DFT results

formula	space group	method	lattice parameter a [angstrom]	c [angstrom]	volumetric mass density [g/cm3]	average nearest-neighbour interatomic distance [angstrom]	shortest Se–neighbor distance in the first coordination shell [angstrom]	distance from Se to its farthest first-shell neighbor [angstrom]
Bi5AsSe3Te3	P3m1	PBE+D3(BJ)	4.241	22.87	8.106	2.963	2.758	3.091